{"formula": "MnHfTiO6", "sg": "P42nm", "xc": "r2SCAN+U", "ab-plane effective electron mass [m₀]": 1.8, "electron effective mass along the c axis [m₀]": 1.4}
{"formula": "V4AuC2As", "sg": "#187", "xc": "r²SCAN", "CIE L*": 81, "a* value": -4, "CIE 1976 b* coordinate": 7, "C* value in CIELAB color space": 8}
{"formula": "La-Ag-Al compound La6AgAl2", "sg": "#71", "xc": "r²SCAN", "avg. Bader charge (La) [e]": 0.73, "avg. Bader charge (Ag) [e]": -1.70, "avg. Bader charge (Al) [e]": -1.35}
{"formula": "Au-In compound Au5In", "sg": "#155", "xc": "r²SCAN", "plasma frequency [eV]": 7.70, "square root of the mean-square Fermi velocity [×10⁵ m/s]": 12.0, "product of resistivity and mean free path [×10⁻¹⁶ Ω m²]": 10.5, "minimum unscreened plasma frequency [eV]": 7.55, "largest principal plasma frequency [eV]": 8.00, "resistivity–mean free path product along the best axis [×10⁻¹⁶ Ω m²]": 10.1}
{"formula": "Cr2ZrSbO8", "sg": "#65", "case": "Sb-121 Mossbauer data", "xc": "r²SCAN", "Sb IS vs. InSb [mm/s]": 8.30, "eQV_zz(Sb) [mm/s]": 0.47, "Vzz(Sb) [×10²¹ V/m²]": 1.06, "asymmetry parameter of the electric field gradient at Sb": 0.97}
{"formula": "LaTiIr2Zn", "sg": "I-4m2", "xc": "r²SCAN", "real part of the dielectric function at 633 nm": 9.6, "ε2 at 633 nm": 27}
{"formula": "AcRhSbO", "sg": "#129", "xc": "r²SCAN", "number of 6d electrons per actinium atom in filled states": 1.4, "occupied Ac 6d band centre relative to EF [eV]": -4.24, "number of 5f electrons per actinium atom in filled states": 0.4, "occupied Ac 5f band centre relative to EF [eV]": -3.80, "number of 4d electrons per rhodium atom in filled states": 8.4, "occupied Rh 4d band centre relative to EF [eV]": -2.90}
{"formula": "C8H7BF4O2Si", "sg": "#2", "xc": "r²SCAN", "electronic band gap at the r2SCAN level without SOC [eV]": 3.74}
{"formula": "C13H9BrOS", "sg": "#4", "xc": "r2SCAN+rVV10", "magnitude of CQ(S) [MHz]": 26.0, "highest S NQR frequency [MHz]": 13.2, "Vzz(Br) [×10²¹ V/m²]": 72.2, "asymmetry parameter of the electric field gradient at Br": 0.12, "magnitude of CQ(Br) [MHz]": 539, "highest Br NQR frequency [MHz]": 270}
{"formula": "Ba-Pd compound Ba2Pd", "sg": "#141", "xc": "r²SCAN", "interstitial electron count per f.u.": 0.09}
{"formula": "CoNi3Ga4", "sg": "I4/mmm", "xc": "r²SCAN", "electronic density of states at the Fermi level N(EF) [per eV per atom]": 0.31}
{"formula": "KTcF5 (potassium technetium fluoride)", "sg": "#15", "xc": "r2SCAN shifted to the HSE06 gap", "n (E ∥ c, λ = 589 nm)": 1.48, "RI at 589 nm (along b)": 1.50, "refractive index n at 589 nm for polarisation normal to (100)": 1.52}
{"formula": "Ca5P3F", "sg": "#193", "xc": "r2SCAN shifted to the HSE06 gap", "n(E ⊥ c) at 589 nm": 3.21, "n (E ∥ c, λ = 589 nm)": 3.13}
{"formula": "MoPt6Au", "sg": "P4/mmm", "xc": "r²SCAN", "ρλ along the worst axis [×10⁻¹⁶ Ω m²]": 30.9}
{"formula": "Ca2MgNpO6 (calcium magnesium neptunium oxide)", "sg": "#14", "xc": "r²SCAN", "shortest Np–O bond length [Å]": 2.06, "shortest Mg–O bond length [Å]": 2.10, "shortest Ca–O bond length [Å]": 2.33}
{"formula": "Y6PtSe5 (yttrium platinum selenide)", "sg": "#12", "xc": "r²SCAN", "ρλ along the worst axis [×10⁻¹⁶ Ω m²]": 78.5}